{"formula": "gas-phase reaction WO2F2 → WOF2 + O", "xc": "RPBE//PBE0-D3(BJ)", "remark": "not checked against measurements", "reaction enthalpy at 298 K [kJ/mol]": 698.4}
{"formula": "the gas-phase ligand exchange MoO2F2 + AlI3 → MoO2FI + AlFI2", "xc": "PW6B95-D3(BJ)//ωB97X-D3(BJ)", "remark": "not checked against measurements", "reaction enthalpy at 298 K [kJ/mol]": -33.8}
{"formula": "gas-phase reaction Al(CH3CH(CH2)CH3)2(MeCp) → Al(CH3CH(CH2)CH3)(MeCp) + CH3CH(CH2)CH3", "xc": "rev-vdW-DF2//PBE0-D3(BJ)", "remark": "not checked against measurements", "reaction enthalpy at 298 K [kJ/mol]": 285.8}
{"formula": "gas-phase reaction Al(C2H5)F2 → Al(C2H5)F + F", "xc": "rev-vdW-DF2//PBE0-D3(BJ)", "remark": "not checked against measurements", "reaction enthalpy at 298 K [kJ/mol]": 658.0}
{"formula": "the gas-phase reaction AlH2(CH3) → AlH(CH2) + H2", "xc": "rev-vdW-DF2//PBE0-D3(BJ)", "remark": "not checked against measurements", "reaction enthalpy at 298 K [kJ/mol]": 250.8}
{"formula": "the gas-phase silylation Al(C2H5)3 + Si2H6 → Al(C2H5)2(SiH3) + SiH3CH2CH3", "xc": "ωB97M-V//ωB97X-D3(BJ)", "remark": "not checked against measurements", "reaction enthalpy at 298 K [kJ/mol]": -6.7, "Gibbs energy of reaction at 100 °C and 1 bar [kJ/mol]": -15.2, "Gibbs energy of reaction at 200 °C and 1 bar [kJ/mol]": -17.5, "Gibbs energy of reaction at 300 °C and 1 bar [kJ/mol]": -19.7, "Gibbs energy of reaction at 400 °C and 1 bar [kJ/mol]": -21.8}
{"formula": "gas-phase reaction MoO2Br2 → MoOBr2 + O", "xc": "ωB97M-V//PBE0-D3(BJ)", "remark": "not checked against measurements; unsure, as CCSD(T) disagrees", "reaction enthalpy at 298 K [kJ/mol]": 557.5}
{"formula": "the gas-phase reaction ZrCl3(OtBu) → ZrCl3(OH) + Me2C=CH2", "xc": "ωB97M-V//PBE0-D3(BJ)", "remark": "not checked against measurements", "reaction enthalpy at 298 K [kJ/mol]": 83.3, "Gibbs energy of reaction at 298 K and 1 bar [kJ/mol]": 30, "Gibbs energy of reaction at 500 K and 1 bar [kJ/mol]": -9, "Gibbs energy of reaction at 700 K and 1 bar [kJ/mol]": -49}
{"formula": "gas-phase reaction CoCp(cod) + NH3 → Co(NH2)(cod) + CpH", "case": "cod: 1,5-cyclooctadiene", "xc": "ωB97M-V//PBE0-D3(BJ)", "remark": "not checked against measurements; unsure, as CCSD(T) disagrees; a ground state's spin is unsure", "reaction enthalpy at 298 K [kJ/mol]": 161.1, "Gibbs energy of reaction at 298 K and 1 bar [kJ/mol]": 141, "Gibbs energy of reaction at 500 K and 1 bar [kJ/mol]": 127, "Gibbs energy of reaction at 700 K and 1 bar [kJ/mol]": 114}
{"formula": "the gas-phase reaction HfCl4 + H2O → HfCl3(OH) + HCl", "xc": "PBE0-D3(BJ)", "remark": "not checked against measurements", "reaction enthalpy at 298 K [kJ/mol]": 16.1, "reaction entropy at 298 K and 1 bar [J/(mol K)]": 18}
{"formula": "gas-phase reaction WCl5 + cyclo[OSiH2OSiH2OSiH2] → W(OSiH2OSiH2OSiH2Cl)Cl4", "case": "second reactant: a molecular model of a siloxane ring of three Si; surface modeled: silica", "xc": "PBE0-D3(BJ)//ωB97X-D3(BJ)", "remark": "not checked against measurements; the new group bends back onto the metal, which a surface may not allow; strong spin-orbit coupling is left out; the bond is only partly broken in the product", "reaction enthalpy at 298 K [kJ/mol]": -59.0}
{"formula": "gas-phase reaction Al(EtCp)Cl2 → Al(CH3)Cl2 + cyclo[C(CH2)CHCHCHCH]", "xc": "optB88-vdW//PBE0-D3(BJ)", "remark": "not checked against measurements", "reaction enthalpy at 298 K [kJ/mol]": 129.0}
{"formula": "the gas-phase reaction Rh(hfac)(CO)2 + H2 → RhH(CO)2 + Hhfac", "case": "hfac: hexafluoroacetylacetonato", "xc": "r2SCAN-D4//PBE0-D3(BJ)", "remark": "not checked against measurements", "reaction enthalpy at 298 K [kJ/mol]": 172.2}
{"formula": "protonolysis reaction SiHCl3(g) + CH3CH(CH3)OH(g) → SiHCl2OCH(CH3)2(g) + HCl(g)", "xc": "ωB97M-V//ωB97X-D3(BJ)", "reaction enthalpy at 298 K [kJ/mol]": -30.2, "Gibbs energy of reaction at 100 °C and 1 bar [kJ/mol]": -20.8, "Gibbs energy of reaction at 200 °C and 1 bar [kJ/mol]": -17.5, "Gibbs energy of reaction at 300 °C and 1 bar [kJ/mol]": -14.2, "Gibbs energy of reaction at 400 °C and 1 bar [kJ/mol]": -10.8}
{"formula": "protonolysis reaction SiHCl3(g) + N2H4(g) → SiCl3NHNH2(g) + H2(g)", "xc": "PW6B95-D3(BJ)//ωB97X-D3(BJ)", "reaction enthalpy at 298 K [kJ/mol]": -63.3}
{"formula": "the gas-phase reaction SeH(NCO) → Se + HNCO", "xc": "ωB97M(2)//PBE0-D3(BJ)", "remark": "not checked against measurements", "reaction enthalpy at 298 K [kJ/mol]": 98.7}
{"formula": "the gas-phase reaction HfCp2Cl2 + C6H5OH → Hf(OC6H5)Cp2Cl + HCl", "case": "second reactant: a molecular model of a phenolic hydroxyl; surface modeled: an oxidised carbon mask, or a resist", "xc": "PW6B95-D3(BJ)//ωB97X-D3(BJ)", "remark": "not checked against measurements", "reaction enthalpy at 298 K [kJ/mol]": 21.2}
{"formula": "gas-phase oxidative addition Rh(C2H4)Cp + HCl → RhH(C2H4)CpCl", "xc": "CCSD(T)//ωB97X-D3(BJ)", "remark": "the same calculation in ωB97M-V missed its lab check on transition metals' reaction enthalpies", "reaction enthalpy at 298 K [kJ/mol]": -134.1}
{"formula": "gas-phase reaction cyclo[C(CO)CHCHCHCH] → cyclo[CCHCHCHCH] + CO", "xc": "RPBE//PBE0-D3(BJ)", "remark": "not checked against measurements", "reaction enthalpy at 298 K [kJ/mol]": 328.9}
{"formula": "gas-phase reaction CH3NHCN → CH3 + NHCN", "xc": "CCSD(T)//PBE0-D3(BJ)", "remark": "the program warned about an electronic state", "reaction enthalpy at 298 K [kJ/mol]": 319.6}
{"formula": "ligand-exchange pathway from ZrF4 + AlH(CH3)2 to ZrHF3 + Al(CH3)2F in the gas phase", "xc": "CCSD(T)//ωB97X-D3(BJ)", "remark": "not checked against measurements", "reaction enthalpy at 298 K [kJ/mol]": 22.9}
{"formula": "the gas-phase reaction HfI4 + SiH(OSiH3)3 → HfHI3 + SiI(OSiH3)3", "case": "second reactant: a molecular model of a hydride; surface modeled: silica", "xc": "CCSD(T)//ωB97X-D3(BJ)", "remark": "not checked against measurements", "reaction enthalpy at 298 K [kJ/mol]": 111.0}
{"formula": "gas-phase reaction GaMe2Cl + HF → GaMe2F + HCl", "xc": "r2SCAN-D4//PBE0-D3(BJ)", "reaction enthalpy at 298 K [kJ/mol]": 23.0}
{"formula": "the gas-phase reaction Rh(allyl)(CO)2 + H2 → RhH(CO)2 + propene", "xc": "ωB97M-V//PBE0-D3(BJ)", "remark": "not checked against measurements", "reaction enthalpy at 298 K [kJ/mol]": 99.4, "Gibbs energy of reaction at 298 K and 1 bar [kJ/mol]": 77, "Gibbs energy of reaction at 500 K and 1 bar [kJ/mol]": 62, "Gibbs energy of reaction at 700 K and 1 bar [kJ/mol]": 48}
{"formula": "gas-phase reaction ZrCp(NMe2)3 + HF → ZrF(NMe2)3 + CpH", "xc": "ωB97M(2)//PBE0-D3(BJ)", "remark": "not checked against measurements", "reaction enthalpy at 298 K [kJ/mol]": -25.0}
{"formula": "gas-phase reaction H2O2 → 2 OH", "xc": "r2SCAN+rVV10//PBE0-D3(BJ)", "remark": "not checked against measurements", "reaction enthalpy at 298 K [kJ/mol]": 195.8}
{"formula": "the gas-phase reaction WCl6 + SiH4 → WHCl5 + SiH3Cl", "xc": "ωB97M-V//PBE0-D3(BJ)", "remark": "not checked against measurements", "reaction enthalpy at 298 K [kJ/mol]": -19.6, "Gibbs energy of reaction at 298 K and 1 bar [kJ/mol]": -34, "Gibbs energy of reaction at 500 K and 1 bar [kJ/mol]": -44, "Gibbs energy of reaction at 700 K and 1 bar [kJ/mol]": -54}
{"formula": "gas-phase reaction GeMe3(NEt2) → GeMe3(NHEt) + C2H4", "xc": "ωB97M(2)//PBE0-D3(BJ)", "remark": "not checked against measurements", "reaction enthalpy at 298 K [kJ/mol]": 74.5}
{"formula": "gas-phase reaction ScCp2Cl → ScCpCl + Cp", "xc": "CCSD(T)//PBE0-D3(BJ)", "remark": "not checked against measurements; the program warned about an electronic state", "reaction enthalpy at 298 K [kJ/mol]": 459.6}
{"formula": "gas-phase reaction Al(N(CH3)2)Cl2 → AlHCl2 + CH3NCH2", "xc": "CCSD(T)//PBE0-D3(BJ)", "remark": "not checked against measurements", "reaction enthalpy at 298 K [kJ/mol]": 182.0}
{"formula": "protonolysis reaction ScCl3(g) + H2O2(g) → Sc(OOH)Cl2(g) + HCl(g)", "xc": "PBE0-D3(BJ)//ωB97X-D3(BJ)", "remark": "the same calculation in ωB97M-V missed its lab check on transition metals' reaction enthalpies", "reaction enthalpy at 298 K [kJ/mol]": -11.6}
{"formula": "gas-phase reaction SeH(NEtMe) → SeH2 + MeN=CHMe", "xc": "ωB97M-V//PBE0-D3(BJ)", "remark": "not checked against measurements", "reaction enthalpy at 298 K [kJ/mol]": 1.3, "Gibbs energy of reaction at 298 K and 1 bar [kJ/mol]": -46, "Gibbs energy of reaction at 500 K and 1 bar [kJ/mol]": -79, "Gibbs energy of reaction at 700 K and 1 bar [kJ/mol]": -110}